| Formula | Space group | Theory | Remark | Formation energy referenced to the Pmn21 phases of WReSSe3 and WReTeSe3 [meV/atom] |
|---|---|---|---|---|
| W2Re2TeSSe6 | Pm | HSE | doubtful: it includes the strain energy of another functional's geometry | 2.619 |